compound  case  functional  remark  result
gaseous GaMe2(iBu)  name: isobutyldimethylgallium  ωB97X-D3(BJ)  -  Ga-C distance (center to ligand) 1.976 Å; smallest C-Ga-C angle 118 degrees; largest C-Ga-C angle 121 degrees
gaseous GaMe2(StBu)  name: (tert-butanethiolato)dimethylgallium  ωB97X-D3(BJ)  -  Ga-C distance (center to ligand) 1.966 Å; Ga-S distance 2.194 Å; C-Ga-C angle 122 degrees; smallest C-Ga-S angle 112 degrees; largest C-Ga-S angle 125 degrees
gaseous GaMeF  name: fluoro(methyl)gallium  ωB97X-D3(BJ)  -  Ga-C distance 2.002 Å; Ga-F distance 1.781 Å; C-Ga-F angle 113 degrees
gaseous GaMe3(PH3)⁻  doublet, anion of: trimethyl(phosphine)gallium  ωB97X-D3(BJ)  the ion is at best metastable  Ga-C distance (center to ligand) 2.029 Å; Ga-P distance 2.533 Å; smallest C-Ga-C angle 112 degrees; largest C-Ga-C angle 113 degrees; smallest C-Ga-P angle 105 degrees; largest C-Ga-P angle 109 degrees
gaseous GaMe2(AsH3)⁻  singlet, anion of: (arsine)dimethylgallium  ωB97X-D3(BJ)  -  Ga-C distance (center to ligand) 2.085 Å; Ga-As distance 2.802 Å; As-Ga-C angle 100 degrees; C-Ga-C angle 98 degrees
gaseous GaMe(nBu)⁻  singlet, anion of: butyl(methyl)gallium  ωB97X-D3(BJ)  -  Ga-C distance (center to ligand) 2.093 Å; C-Ga-C angle 95 degrees
gaseous GaCp  name: (cyclopentadienyl)gallium  ωB97X-D3(BJ)  -  Ga-C distance (center to ligand) 2.410 Å
gaseous [GaMe2(OH)]2  -  PBE0-D3(BJ)  -  Ga-C distance (centre to ligand) 1.954 Å; Ga-O distance (centre to ligand) 1.972 Å; intrinsic atomic orbital charge on the central Ga 1.01 e; Bader charge on the central Ga 1.55 e; distance between the two central atoms 2.961 Å
intermediate in the gas-phase ligand-exchange reaction Ga(C<sub>2</sub>H<sub>5</sub>)<sub>3</sub> + AlH<sub>3</sub> → GaH(C<sub>2</sub>H<sub>5</sub>)<sub>2</sub> + AlH<sub>2</sub>(C<sub>2</sub>H<sub>5</sub>)  singlet, with both the old and the new bonds  ωB97X-D3(BJ)  -  Ga-C distance (bond that the reaction breaks) 2.24 Å; Ga-C Mayer bond order (bond that the reaction breaks) 0.46; Al-H distance (bond that the reaction breaks) 1.73 Å; Al-H Mayer bond order (bond that the reaction breaks) 0.49; Ga-H distance (bond that the reaction forms) 1.75 Å; Ga-H Mayer bond order (bond that the reaction forms) 0.43
gaseous GaMeCl2  name: dichloro(methyl)gallium  ωB97X-D3(BJ)  -  Ga-C distance 1.940 Å; Ga-Cl distance (center to ligand) 2.133 Å; C-Ga-Cl angle 123 degrees; Cl-Ga-Cl angle 114 degrees
gaseous Ga(nPr)Cl2  -  PBE0-D3(BJ)  -  Ga-C distance (centre to ligand) 1.945 Å; Ga-Cl distance (centre to ligand) 2.138 Å; intrinsic atomic orbital charge on the central Ga 0.83 e; Bader charge on the central Ga 1.46 e
gaseous GaMe(OEt)⁺  singlet, cation of: ethoxo(methyl)gallium  ωB97X-D3(BJ)  -  Ga-C distance (center to ligand) 1.903 Å; Ga-O distance 1.705 Å; C-Ga-O angle 173 degrees